the (100) tetragonal In2S8Zn5 surface [I-4m2, No. 119] was studied in DFT-r2SCAN, where its γ_surf equals 0.47 J m⁻².
tetragonal In3MnPt12 [P4/mmm, No. 123] was studied in DFT-r2SCAN (remark: the magnetic order is undecided), where its magnetic moment equals 0.28 Bohr magnetons per atom.
tetragonal Ni3P4Sc2 [P-4m2, No. 115] was studied in DFT-r2SCAN, where its magnetic moment equals 0.00 Bohr magnetons per atom.
tetragonal BiNbTi2 [P4/mmm, No. 123] was studied in phonons alone in PBEsol, at 300 K, where its electron mean free path at 300 K equals 4.8 nm.
aragonite-type BLaO3 was studied in DFT-r2SCAN, where its D_calc equals 5.30 g/cm3, its ΔE vs. competing phases equals -69 meV per atom and its cohesive energy of the solid equals 7.07 eV atom⁻¹. Experimentally, BLaO3 (high-temperature monoclinic, P21/m) has a density of 5.06 g/cm³ (directly measured density).
Within DFT-r2SCAN, trigonal Ba2PdSn6 [P-3m1, No. 164] is found to have a shear modulus of 21 GPa and a modulus of elasticity of 53 GPa.
monoclinic Ga2Se5 [C2/m, No. 12] was studied in r²SCAN with independent particles and HSE06's gap, where absorption reaches 1 per μm (remark: by direct transitions alone, 0.49 eV above the indirect gap), where its photon energy at which the absorption coefficient reaches 1 μm⁻¹ equals 2.24 eV.
hexagonal AlNiTh [P-62m, No. 189] was studied in DFT-r2SCAN, where its D_calc equals 9.11 g/cm3, its ΔE vs. competing phases equals -56 meV per atom, its cohesive energy of the solid equals 5.32 eV atom⁻¹ and its D(E_F) equals 0.37 per eV per atom.
Within DFT-r2SCAN, the (20-21) TiP-type PZr surface is found to have a γ_surf of 1.49 J m⁻².
monoclinic Al2Se3 [Cc, No. 9] was studied in DFT-r2SCAN, where its ε_elec from r2SCAN equals 5.34.
Within DFT-r2SCAN, the (01-12) surface of Hf2MoAl3 [R-3m] is found to have a γ_surf of 2.17 J m⁻².
Within G₀W₀@r²SCAN (with r²SCAN's spin-orbit coupling added), monoclinic Mg3SeTe2 [Cc, No. 9] is found to have a computed G0W0+SOC direct band gap of 3.85 eV and a computed minimum direct gap minus fundamental gap from G0W0 with spin-orbit coupling of 0.00 eV.
Within r²SCAN+U, triclinic BaMnO7P2 [P-1, No. 2] is found to have a D_calc of 4.16 g/cm3 and a ΔE vs. competing phases of -7 meV per atom.
the (101) orthorhombic BaCaSi surface [Pnma, No. 62] was studied in r²SCAN+rVV10, where its ionization energy equals 2.42 eV.
hexagonal Pd4Sn3Sr2 [P-62m, No. 189] was studied in DFT-r2SCAN, where its shear modulus equals 16 GPa and its modulus of elasticity equals 45 GPa.
The (110) surface of CaMgNi4 [F-43m] was studied in DFT-r2SCAN, where its WF equals 3.55 eV.